With HSE06 on r2SCAN+rVV10 geometries, we obtain for Si_Hf–V_O pair at the 180° (010) DW in polar o-phase HfO2 (Pca2_1) (with the tetragonal pattern reversed and the polar layers in register, which is locally Pbca, charge 0, defect at (0, 0, 0) and (0.25, -0.25, -0.25) of the non-polar parent's cell, 3-fold O site, one defect per 53 Å² of wall, wall moving with oxygen crossing the cation plane) (remark: not checked against measurements; the defect partly reverses its neighbours; a lower path may be missing) a barrier for the wall to step through the defect (easier direction) of 0.435 eV, a barrier for the wall to step through the defect (harder direction) of 0.979 eV, a highest overall climb for the wall to pass the defect (easier direction) of 1.714 eV and a highest overall climb for the wall to pass the defect (harder direction) of 1.723 eV. Calculations on the splitting of CH2C(CH2)NCH* into CH2C(CH2)N* and CH* on the CoSi2(111) surface with silicon as the outermost layer with harmonic transition-state theory on optB88-vdW//rev-vdW-DF2 (remark: the same calculation in rev-vdW-DF2 missed its lab check on barriers) yield a log10 of the forward rate constant in s⁻¹ (200 °C) of 4.1, a log10 of the forward rate constant in s⁻¹ (300 °C) of 5.6, a log10 of the forward rate constant in s⁻¹ (400 °C) of 6.7 and a log10 of the backward rate constant in s⁻¹ (300 °C, per site at unit coverages) of 7.3.